Simulation summary

compound, space group, functional, "E_inv (r2SCAN, negative for inverted bands) [eV]"
Sc2GaAs, Cmcm, r²SCAN with spin-orbit coupling, -1.90
CdIn4As4Se, R3m, r²SCAN with spin-orbit coupling, 0.06
Ag3TeS, P-1, r²SCAN with spin-orbit coupling, -0.19